Computed values

We ran r2SCAN+rVV10 on one Pd atom on suspended single-layer h-BN with a 21.8° tilt GB made of 5-7 rings, N-N bonded (at the highest point of the minimum-energy path through the sheet) and found that its energy cost of deforming the sheet is 8.04 eV. We ran rev-vdW-DF2//r2SCAN+rVV10 on the reaction Si2H5* + H* → SiH2* + SiH4(g) (elimination from an adsorbed fragment; the group's SiH3 leaves with the other site's H) at neighbouring atoms of two dimers in one row (Si-Si2H5 and Si-H) on Si(001)-(2×1) with all other surface sites capped by H (A = 2.36 nm² per surface cell) (remark: not checked against measurements) and found that its reaction energy to the separated products is 1.15 eV, its energy change of reaction up to the adsorbed products is 0.91 eV and its product desorption energy is 0.24 eV. When polar orthorhombic (Pca21) Hf0.75Zr0.25O2 with uncompensated vacancies on 1.56% of the O sites (stress-free, one quasi-random Hf24Zr8O63 cell, uniform polarization reversal with the polar and spacer layers swapping roles) is calculated with DFT (PBEsol) (remark: not checked against measurements), the total energy change on polarization reversal with the dopant configuration frozen is 7.5 meV per formula unit and the half the switched polarization along c is 54.8 μC cm⁻². We ran r2SCAN+rVV10 on one Cu atom on a perfect, vacancy-free 1T-PtS2 ML sheet (freestanding) (at the highest point of the minimum-energy path through the sheet) and found that its energy cost of deforming the sheet is 4.64 eV. We ran r2SCAN+rVV10//rev-vdW-DF2 on decomposition of adsorbed Ti(CH3)Cl to adsorbed TiCl and adsorbed CH3 on N/Ti-terminated TiN(100) (remark: the same calculation in rev-vdW-DF2 missed its lab check) and found that its activation energy from the adsorbed reactant is 1.65 eV. When a stack of Al2O3 on Ge(001) (interface 1, the upper (001) face of Ge against Al2O3) is calculated with TASK (remark: one small model of the interface; the same calculation in HSE06 missed its lab check), the valence band discontinuity, Ev(Ge) − Ev(amorphous Al2O3) is 1.81 eV and the conduction band edge offset between Ge and amorphous Al2O3 (positive when the Ge edge is lower) is 3.58 eV. We ran hybrid DFT (HSE06) on Cu on Si's site in zinc-blende SiGe [F-43m] (an ordered alloy, in its lowest form at each charge) (remark: the spin is unsure; not checked against measurements) and found that its relaxation volume in charge state 0 is -0.1 Å3, its (dE_f/dε_∥)_min over orientations, (001) biaxial strain, tension positive, q = 0 is -18 meV/%, its maximum dE_f/dε over defect orientations for biaxial tensile strain in the (001) plane, charge state 0 is 39 meV/%, its lowest slope of formation energy vs. tensile strain among defect orientations, uniaxial stress along [110], charge 0 is -16 meV/% and its dE_f/dε for uniaxial stress ∥ [110] (ε > 0 in tension, q = 0, max. over orientations) is 33 meV/%. We ran rev-vdW-DF2 on one Rh atom on free-standing monolayer 1H-TaS2 with O in place of one S of the upper face (where it lands from below) (remark: the same calculation in r2SCAN+rVV10 missed its lab check) and found that its signed height from the midplane of the layer, positive above is -1.78 angstrom. When In on Be's site in wurtzite BeO [P63mc] is calculated with DD-RSH-CAM (remark: a charge may not be stable; this method missed its lab check on levels), the ZPL energy for hole capture by the 0 charge state is 7.96 eV, the relaxation energy for hole capture in charge state 0 is 1.36 eV, the mean phonon energy ħω for hole capture at q = 0 is 100 meV, the lower bound to the Huang-Rhys S factor for hole capture at a centre in charge state 0 is 13.5, the classical barrier ΔEb for non-radiative hole capture in the 0 charge state is 8.03 eV and the luminescence band maximum for radiative capture of a hole by the defect with charge 0 is 6.60 eV. We ran r2SCAN+rVV10 on rescaled PBEsol geometries on the solute Mo on the (111) surface of Cu [Fm-3m] (unreconstructed, with the A step (close-packed, with a square microfacet), on the vicinal (557) surface with terraces 12.4 Å wide, one Mo per 7.6 Å of step) (remark: not checked against measurements; a single point with large forces left, so relaxing it would change the energy; relaxed with another moment than this method's; a lower electronic state may be missing) and found that its terrace-to-step segregation energy (lowest-energy site on each, positive for enrichment at steps) is 0.20 eV, its change in step line energy upon Mo segregation from the terrace to the step edge is -27 meV/Å, its log₁₀ of the step/terrace Boltzmann population ratio per site at 25 °C (lowest-energy site of each, dilute limit) is 3.4, its log₁₀ of the step/terrace Boltzmann population ratio per site at 200 °C (lowest-energy site of each, dilute limit) is 2.1 and its log₁₀ of the step/terrace Boltzmann population ratio per site at 400 °C (lowest-energy site of each, dilute limit) is 1.5. We ran ωB97M(2)//PBE0-D3(BJ) on the gas-phase reaction BHBr2 → BBr2 + H (remark: not checked against measurements) and found that its enthalpy change for the reaction at 298 K is 435.6 kJ mol⁻¹. When an O atom (neighbours Zn at 1.96 Å (which has 4 O), In at 2.03 Å (5 O), In at 2.13 Å (5 O); 2.53 Å from the defect) at an O vacancy (charge +2; the missing O was bonded to 4 In; nearest metals In at 2.1 Å, In at 2.3 Å, In at 2.6 Å, In at 2.7 Å and Zn at 3.0 Å) in amorphous In-Zn oxide (In:Zn = 1:1) (1 eV broadening, energy scale calibrated to ZnO's measured peak) is calculated with r2SCAN with half a core hole (remark: such values missed their lab check; a learned potential made the glass; includes a lasting rearrangement of the glass), the O K-edge XAS peak position (5th of 5 peaks) is 545.9 eV.